Calculated properties

## interstitial O at the Σ3 (111)[1-10] symmetric tilt grain boundary in fluorite NiSi2, most stable interstitial site, one solute atom per 0.88 nm²
r²SCAN results
remark: not checked against measurements
E_segr vs interstitial solute in bulk NiSi2 (<0 = bound): -1.72 eV